Computed values

According to harmonic transition-state theory on optB88-vdW//rev-vdW-DF2, cyclo[CCHCHCHCCHCHCH]_ad → CHCHCCHCHCHCCH_ad on the (100) surface of Rh (remark: the same calculation in rev-vdW-DF2 missed its lab check on barriers) has a log10(k1/s⁻¹), forward step, T = 200 °C of 5.9, a log10(k1/s⁻¹), forward step, T = 300 °C of 7.2, a log10(k1/s⁻¹), forward step, T = 400 °C of 8.2 and a log10 kb(300 °C) in s⁻¹, backward reaction of -4.4.

At the harmonic transition-state theory on r²SCAN+rVV10//rev-vdW-DF2 level, the reaction CH3OH* + F* → CH3O* + HF* on Mo(321) precovered with 10.8 F per nm² (1.11 nm² cell) (remark: the same calculation in rev-vdW-DF2 missed its lab check on clean surfaces' barriers) shows a log10 of the forward rate constant in site⁻¹ s⁻¹ at 200 °C and unit coverages of 11.1, a log10 of the forward rate constant in site⁻¹ s⁻¹ at 300 °C and unit coverages of 11.5, a log10 of the forward rate constant in site⁻¹ s⁻¹ at 400 °C and unit coverages of 11.7 and a log10 of the site-normalized backward rate constant in s⁻¹ at unit coverages, 300 °C of 9.0.

At the harmonic transition-state theory on RPBE//rev-vdW-DF2 level, NH₃* → NH₂* + H* on Ir(100) shows a log10(k1/s⁻¹), forward step, T = 200 °C of 0.7, a log10(k1/s⁻¹), forward step, T = 300 °C of 2.7, a log10(k1/s⁻¹), forward step, T = 400 °C of 4.1, a log10 of the site-normalized backward rate constant in s⁻¹ at unit coverages, 300 °C of 1.2 and a log10 γ at 300 °C, γ = reaction probability per gas-surface collision of -5.9.

According to harmonic transition-state theory on RPBE//rev-vdW-DF2, HCOOH(a) → HCO(a) + OH(a) on Ru(0001) precovered with 2.9 × 10¹⁴ PF₃/cm² (in-plane cell area 1.02 nm²) has a log10(k1/s⁻¹), forward step, T = 200 °C of 4.1, a log10(k1/s⁻¹), forward step, T = 300 °C of 5.5, a log10(k1/s⁻¹), forward step, T = 400 °C of 6.5 and a log10 of the site-normalized backward rate constant in s⁻¹ at unit coverages, 300 °C of 6.2.